F-covered α-cristobalite SiO2(101) (F coverage = 4.9 nm⁻²), N atom (bonded to 2 C and Hf, and to Si of the surface) of intact adsorbed Hf(NEtMe)4, surface coverage 0.61 nm⁻²
functional: r2SCAN ΔSCF on r2SCAN+rVV10 geometries
remark: not checked against measurements
XPS chemical shift of N 1s referenced to N bonded to 2 C and one Hf in TEMAHf vapor: 2.22 eV
initial-state N 1s binding energy shift with respect to N bound to 2 C and Hf in gaseous TEMAH: 2.66 eV
relaxation contribution to the N 1s chemical shift, referenced to N bonded to 2 C and one Hf in the free Hf(NEtMe)4 molecule: -0.44 eV

α-aluminum oxide (R-3c, #167), tantalum interstitial defect
functional: HSE06
remark: a lower state may be missing; the guest may have taken a host atom's site; spin-orbit coupling matters here, and is left out; less sure for a partly filled d or f shell; an unsure finite-size correction; the host's gap may be too narrow; this method missed its lab check
ε(5+/4+) − Ev: 3.13 eV

reaction Ir(MeCp)(cod)* → Ir(cod)* + (MeCp)* on Ir(211) precovered with 7.7 NH per nm², 1.82 nm² cell, cod: 1,5-cyclooctadiene
functional: harmonic transition-state theory on r2SCAN+rVV10//rev-vdW-DF2
remark: the same calculation in rev-vdW-DF2 missed its lab check on clean surfaces' barriers; any barrier to entering the layer is left out; may be too fast, as any rise to the separated fragments isn't counted
log10 of the reactive sticking coefficient at 300 °C, neglecting site blocking by the layer: -0.1

amorphous In-Ga-Zn-O (In:Ga:Zn = 1:2:1), O atom (neighbours Ga at 1.85 Å (which has 4 O), Ga at 1.88 Å (4 O), Zn at 2.05 Å (5 O); 2.89 Å from the defect) at an O vacancy with one H 3.7 Å away (charge 0; as H on metal; the missing O was bonded to 1 In and 2 Ga; the metals nearest to the vacant site are In at 1.7 Å, Ga at 1.8 Å, In at 2.7 Å, Ga at 2.8 Å and Ga at 3.2 Å)
functional: HSE06 on r2SCAN geometries
remark: not checked against measurements; a learned potential made the glass; it may ionize in a larger cell; this form is never the stable one in HSE06
¹⁷O isotropic hyperfine coupling constant: -101 MHz
principal ¹⁷O hyperfine coupling constant of smallest magnitude: -90.0 MHz
intermediate-magnitude principal component of the oxygen-17 hyperfine interaction: -90.0 MHz
¹⁷O hyperfine principal value (largest in magnitude): -124 MHz

amorphous In-Ga-Zn-O (In:Ga:Zn = 3:1:1), Ga atom (bonded to 5 O; 2.97 Å from the defect) at interstitial H (charge -1; as a hydroxyl; nearest metals Zn at 2.6 Å, In at 2.9 Å, In at 2.9 Å, Ga at 3.0 Å and In at 3.1 Å)
functional: r2SCAN
remark: not checked against measurements; a learned potential made the glass; it may ionize in a larger cell; metals trap two of the electrons, and in HSE06 such forms are almost never as stable as charge +1; without the cell's charged background, about 0.2 eV higher per unit of positive charge; with the core hole its sign may differ
Ga 1s BE shift (initial state only) vs. mean Ga BE of the defect-free film: 0.17 eV
initial-state Ga 1s core-level shift (CLS) from the same atom's binding energy in the pristine structure: 0.02 eV

3C-SiC (space group F-43m) with 0.926% of the Si atoms replaced by In (4.5×10²⁰ cm⁻³), periodically repeated neutral impurity with -43m point symmetry, at the pure host's r2SCAN lattice constants
functional: r2SCAN
remark: not checked against measurements
net magnetic moment per dopant: 0.40 μB

monoclinic hafnia (P21/c, #14), complex of a silicon-on-hafnium substitution and a sulfur-on-oxygen substitution, charge +1, spin 1/2, on the O site with 4 Hf at a mean 2.20 Å, about C1 symmetry, nucleus: O with 3 Hf at 2.04 to 2.14 Å, 5.04 Å from the atom with the most spin
functional: r2SCAN on HSE06 geometries
remark: this charge is never the stable one; in a test radical the isotropic part was over 25% off the all-electron value
¹⁷O isotropic hyperfine coupling constant: -4.78 MHz
anisotropic ¹⁷O hyperfine coupling constant b (A∥ = a + 2b): -3.71 MHz

amorphous In-Ga-Zn-O (In:Ga:Zn = 3:1:2), O atom (neighbours Ga at 1.94 Å (which has 4 O), In at 2.22 Å (5 O), In at 2.22 Å (5 O), In at 2.30 Å (6 O); 1.67 Å from the defect) at an O vacancy (charge +2; the missing O was bonded to 2 In, 1 Ga and 1 Zn; nearest metals In at 2.0 Å, Ga at 2.1 Å, In at 2.6 Å, Zn at 2.8 Å and Zn at 3.2 Å)
functional: r2SCAN
remark: not checked against measurements; a learned potential made the glass; includes a lasting rearrangement of the glass; without the cell's charged background, about 0.2 eV higher per unit of positive charge; with the core hole its sign may differ
O 1s BE shift (initial state only) vs. mean O BE of the defect-free film: 0.86 eV
initial-state O 1s core-level shift (CLS) from the same atom's binding energy in the pristine structure: 1.21 eV